First-principles data

DFT (PBEsol) predicts that PSiTa in P4/nmm has an average DOS within approximately ±0.2 eV of the Fermi level of 0.229 states/eV per atom, a Hill shear modulus of 112.0 GPa, an E_Hill of 280.8 GPa, an elastic tensor component C11 of 330.6 GPa, an elastic tensor component C12 of 119.2 GPa and an elastic tensor component C13 of 96.27 GPa.
r2SCAN+D3(BJ)-ATM predicts that Ir2LaScTi in I-4m2 has an average DOS within approximately ±0.2 eV of the Fermi level of 0.894 states/eV per atom.
r2SCAN meta-GGA gives a (110)-oriented AgCo5Ti4 surface in P4/mmm (8.4 Å thin film) an average DOS within approximately ±0.2 eV of the Fermi level of 0.678 states/eV per atom.
r2SCAN meta-GGA predicts that AlAu5 in P-62m (remark: doubtful: the k-mesh, or the interpolation on it, may be too coarse) has an average DOS within approximately ±0.2 eV of the Fermi level of 0.280 states/eV per atom.
BEEF-vdW predicts that a (11-20)-oriented AuCu2InSn4 surface in P-3m1 (10.8 Å thin film) has an average DOS within approximately ±0.2 eV of the Fermi level of 0.437 states/eV per atom.
HSE06 hybrid DFT predicts that AgIn4La5 in P4/mmm has an average DOS within approximately ±0.2 eV of the Fermi level of 0.569 states/eV per atom.
DFT (PBEsol) gives the (10-10) surface of CaVGe3 in P63/mmc (5.3 Å film) (remark: doubtful) an average DOS within approximately ±0.2 eV of the Fermi level of 0.415 states/eV per atom.
HSE12 predicts that a sheet of IrS4Sn in C2/m (number of layers: 2) has an average DOS within approximately ±0.2 eV of the Fermi level of 0.366 states/eV per atom.
r2SCAN meta-GGA predicts that a (100) film of Ca4NSb2 (~10 Å thick, indexed on the ordered crystal's axes) has an average DOS within approximately ±0.2 eV of the Fermi level of 0.912 states/eV per atom.
LDA (VWN) predicts that a (001) film of Pt4NiCu4 (about 7 Å thick (on the ordered crystal's own axes), with Au for the outermost Cu) (remark: doubtful) has an average DOS within approximately ±0.2 eV of the Fermi level of 0.990 states/eV per atom.
WC gives the (110) surface of MgScHfFe in P4mm (10.8 Å film) an average DOS within approximately ±0.2 eV of the Fermi level of 0.744 states/eV per atom.
HSE06 hybrid DFT gives the (100) surface of Ta2Mo in C2/m (12.0 Å film) (remark: doubtful) an average DOS within approximately ±0.2 eV of the Fermi level of 0.848 states/eV per atom.
HSE12 gives a (110)-oriented AlIn3Pd4 surface in P4/mmm (11.1 Å thin film) an average DOS within approximately ±0.2 eV of the Fermi level of 0.271 states/eV per atom.
DFT (PBEsol) gives a (0001)-oriented Rh3Ta surface in P6_3/mmc (11.0 Å thin film) an average DOS within approximately ±0.2 eV of the Fermi level of 1.135 states/eV per atom.
DFT (PBEsol) gives a (110)-oriented Pd8Sn surface in I4/mmm (17.6 Å thin film) an average DOS within approximately ±0.2 eV of the Fermi level of 1.116 states/eV per atom.
HSE12s+SOC gives a (100)-oriented O4TaW surface in Pmn2_1 (8.3 Å thin film) an average DOS within approximately ±0.2 eV of the Fermi level of 0.197 states/eV per atom.
r2SCAN meta-GGA gives the (100) surface of CaZnGa3 in I4mm (8.3 Å film) an average DOS within approximately ±0.2 eV of the Fermi level of 0.414 states/eV per atom.
vdW-DF-C09 gives BRu in P6_3/mmc an average DOS within approximately ±0.2 eV of the Fermi level of 0.256 states/eV per atom and a mean carrier speed at the Fermi energy of 6.658 10⁵ m/s.
vdW-DF predicts that CoS4Ti2 in C2/m has an average DOS within approximately ±0.2 eV of the Fermi level of 0.582 states/eV per atom.
HSE06 hybrid DFT gives a (010)-oriented Al2HfIr surface in Cmcm (14.3 Å thin film) an average DOS within approximately ±0.2 eV of the Fermi level of 0.217 states/eV per atom.
DFT-LDA gives the (110) surface of Ti2TaIr in P4/mmm (4.4 Å film) an average DOS within approximately ±0.2 eV of the Fermi level of 1.134 states/eV per atom.
HSE06 hybrid DFT predicts that the (010) surface of Y2FeIrGa4 in Amm2 (8.4 Å film) (remark: not the ground state) has an average DOS within approximately ±0.2 eV of the Fermi level of 0.385 states/eV per atom, a spin polarisation near the Fermi level of -4.66 % and a maximum local spin moment of 3.156 Bohr magnetons.
HSE06 hybrid DFT predicts that CoCuPt in P4mm has an average DOS within approximately ±0.2 eV of the Fermi level of 0.342 states/eV per atom, a spin polarisation near the Fermi level of -28.27 % and a maximum local spin moment of 2.255 Bohr magnetons.
TM gives C2MoN2Zr3 in Cm an average DOS within approximately ±0.2 eV of the Fermi level of 0.407 states/eV per atom.
SOGGA gives a (001)-oriented Au2BiInSn surface in C2/m (8.1 Å thin film) (remark: doubtful: this method may have relaxed the cell to another structure than the given one) an average DOS within approximately ±0.2 eV of the Fermi level of 0.255 states/eV per atom.
r2SCAN+rVV10 gives Y2ZnSn in P21/m an average DOS within approximately ±0.2 eV of the Fermi level of 0.888 states/eV per atom.
r2SCAN+SOC predicts that a (0001)-oriented MoRu6W surface in P-3m1 (8.6 Å thin film) has an average DOS within approximately ±0.2 eV of the Fermi level of 0.966 states/eV per atom.
TM gives C3SiTa2W2 in C2/m an average DOS within approximately ±0.2 eV of the Fermi level of 0.388 states/eV per atom.
BEEF-vdW gives Ta3W2Mo3 in Immm an average DOS within approximately ±0.2 eV of the Fermi level of 0.466 states/eV per atom.
DFT (PBEsol) predicts that the (100) surface of PtNi2Ga in I-4m2 (7.5 Å film) has an average DOS within approximately ±0.2 eV of the Fermi level of 1.279 states/eV per atom.
DFT-LDA predicts that the (100) surface of La3Ni2Ge2 in Immm (8.5 Å film) has an average DOS within approximately ±0.2 eV of the Fermi level of 0.947 states/eV per atom.
r2SCAN meta-GGA gives a (100)-oriented MgMnSi surface in P4/nmm (7.6 Å thin film) an average DOS within approximately ±0.2 eV of the Fermi level of 0.490 states/eV per atom, a spin polarisation near the Fermi level of -6.26 % and a maximum local spin moment of 3.702 Bohr magnetons.